Crystal	Space group	Theory	Result
CoPtZnO4	Imma	PET-OMat-S (machine-learned potential)	softest optical mode frequency at q = 0 (negative if unstable) 122.8 cm^-1
cadmium tellurate	#31	DFT (PBEsol)	softest optical mode frequency at q = 0 (negative if unstable) 49.48 cm^-1
CdMg2ZnS4	P3m1	DFT (r2SCAN)	softest optical mode frequency at q = 0 (negative if unstable) 40.33 cm^-1
In₄AuNi₂	#166	DFT (PBEsol)	softest optical mode frequency at q = 0 (negative if unstable) 74.99 cm^-1
Sc₄Sb₃Se	#65	PET-OMAD-S (machine-learned potential)	softest optical mode frequency at q = 0 (negative if unstable) 62.80 cm^-1
IrPbBaGe₂	#107	SevenNet-l3i5 (machine-learned potential)	softest optical mode frequency at q = 0 (negative if unstable) 36.83 cm^-1
Fe₇Hf₂	#12	PET-OMat-S (machine-learned potential)	softest optical mode frequency at q = 0 (negative if unstable) 90.56 cm^-1
ZnSnTe₂	#156	r2SCAN+D3(BJ)	softest optical mode frequency at q = 0 (negative if unstable) 17.59 cm^-1
AsFBr₂	#8	r2SCAN+D3(BJ)	softest optical mode frequency at q = 0 (negative if unstable) 32.34 cm^-1
Ga3Al2N3P2	Cm	PET-OMat-S (machine-learned potential)	softest optical mode frequency at q = 0 (negative if unstable) 106.1 cm^-1
Pb₃Au₂	#194	DFT (r2SCAN)	softest optical mode frequency at q = 0 (negative if unstable) 20.93 cm^-1
Al₄InN₄As	#82	DFT (PBEsol)	softest optical mode frequency at q = 0 (negative if unstable) 148.4 cm^-1; ⟨ε∞⟩ 6.956; n_avg (long-wavelength limit, mean over directions) 2.638